We ran PET-OMat-S (machine-learned potential) on rhombohedral PbMgSSe in R3m and found that its compression modulus is 56 GPa.
We ran rVV10 on SnZnSSe in R3m (remark: doubtful) and found that its CBM effective mass is 0.39 m0.
When Cu3Zn2 in Immm is calculated with GGA-PBE, the average volume per atom is 12.9 Å3/atom.
We ran GGA-PBEsol on a slab cut parallel to the (110) plane of LiInO (approximately 9 Å thick, indexed in the unit cell of the ordered structure) and found that its electronic density of states near the Fermi level (within about 0.2 eV) is 0.164 states/eV per atom.
Measurements on the (110) surface of GaP (F-43m) find an electron affinity of 3.45 eV (single crystal, (110) face, cleaved surface, approximate preliminary value, photoemission). We ran rSCAN on a (110)-oriented GaP surface (slab thickness = 15.4 Å) and found that its E_vac − E_CBM is 4.28 eV.
We ran GGA-PBEsol on Sb substituting for S (3-fold site) in Mo4AlS8 in I-4m2 (1 in 16) (remark: doubtful: the result may owe much to the strain of another method's geometry) and found that its spin polarization near the Fermi level is -2.50 %.
When a (010)-oriented orthorhombic CoFe₃ surface in Cmmm (slab thickness = 6.0 Å) is calculated with DFT-LDA, the magnetic moment is 2.40 Bohr magnetons per atom.
When the Cl_S defect in Janus SnSSe (substituted fraction x = 1/9) is calculated with DFT-LDA (remark: doubtful: it includes the strain energy of another functional's geometry), the energy of substitution is -0.58 eV.
When a (112̄0)-oriented trigonal Hg₂ZnS₂Se surface in P3m1 (slab thickness = 8.3 Å) is calculated with Stillinger-Weber (force field), the surface formation energy is 0.71 J/m².
We ran r²SCAN on the In_Zn defect in hexagonal ZnMg₃S₄ in P6̄m2 (substituted fraction x = 1/4) (remark: doubtful: it includes the strain energy of another functional's geometry) and found that its energy of substitution is 1.11 eV.
When a neutral Hf vacancy in NiHfO3 in R-3 (40-atom cell) is calculated with r²SCAN, the cell spin magnetic moment is 12 μB and the highest spin moment of any atom is 1.680 μB.
When the Sb_Se defect in beta-InSe (substituted fraction x = 1/16) is calculated with PBEsol+D3(BJ) (remark: doubtful: the moment doesn't fit the electron count, so bands are partly filled on this k-mesh), the cell spin magnetic moment is 0.572 μB and the highest spin moment of any atom is 0.054 μB.
When Ba substituting for Eu in EuCd2As2 in P-3m1 (1 in 6) is calculated with GGA-PBEsol, the energy of substitution is 0.14 eV.
When a (101̄1)-oriented hexagonal-diamond Ge surface in P6₃/mmc (17.1 Å layer with hydrogen surface passivation) is calculated with DFT-LDA, the IP is 3.90 eV.
When a (110)-oriented CdGeP₂ chalcopyrite surface (slab thickness = 6.1 Å) is calculated with r²SCAN, the IP is 5.58 eV.
We ran GGA-PBEsol on a (112̄0)-oriented rhombohedral TaHfCN surface in R3m (slab thickness = 4.7 Å) and found that its ⟨d_NN⟩ is 2.150 Å, its slab thickness between the outermost nuclei is 3.244 Å and its closest atom–atom distance is 2.101 Å.
We ran HSE06@PBE on trigonal Ga₃In₉Se₉TeS₂ in P31m and found that its calculated band gap is 0.99 eV.
When the neutral Hᵢ defect in Cu3Au-type Ir₃V (supercell of 32 atoms) is calculated with r²SCAN+rVV10, the electronic density of states near the Fermi level (within about 0.4 eV) is 0.576 states/eV per atom.
When a (100)-oriented orthorhombic CoFeTe₂ surface in Imm2 (slab thickness = 9.8 Å) is calculated with GGA-PBEsol, the surface formation energy is 0.82 J/m².
We ran GGA-PBEsol on baddeleyite-type NbNO in P2₁/c and found that its ΔE_f is -1.92 eV per atom.
We ran optB88-vdW on monoclinic NbTaLi₂O₆ in C2 and found that its ΔE_f is -2.87 eV per atom.
Experimentally, Fe (Im-3m) has a mean surface energy of 2.1 J/m² (generally measured just below the melting point). We ran GGA-PBE on a (101̄1)-oriented ε-Fe surface (slab thickness = 5.6 Å) (remark: doubtful) and found that its surface formation energy is 3.32 J/m².
We ran optB88-vdW on a (112̄0)-oriented rhombohedral GaBP₂ surface in R3m (slab thickness = 5.2 Å) and found that its IP is 4.45 eV.
We ran DFT-LDA on a (101̄0)-oriented Si-XII surface (8.9 Å layer with hydrogen surface passivation) and found that its IP is 4.80 eV.